Simulation summary

bare (-111) surface of monoclinic HfO2, surface O atom (bonded to H and 2 Hf; donating an H bond to I; 0.1 Å above the adsorbate-free surface's top heavy atom) beside reacted HI (split into I (on Hf) and H (on O)), coverage 0.76 per nm²; PBEsol ΔSCF on r²SCAN+rVV10 geometries (remark: its lab check passed, but had no case like this; other products may be lower); O 1s core-level binding energy (CLBE, from the surface's pre-adsorption vacuum level, aligned to one measured peak) 536.87 eV; O 1s binding energy shift relative to the substrate peak 1.22 eV
α-cristobalite SiO2(101) with 4.9 Q³ silanols/nm², O atom (in a molecule with no bond to the surface; bonded to H and Si; accepting 2 H bonds from O, donating an H bond to O) of intact adsorbed SiMe3(OH), coverage 0.61 per nm²; HSE06 ΔSCF on r²SCAN+rVV10 geometries (remark: its lab check passed, but had no case like this); O 1s core-level binding energy (CLBE, from the surface's pre-adsorption vacuum level, aligned to one measured peak) 538.02 eV; O 1s binding energy shift relative to the substrate peak 0.07 eV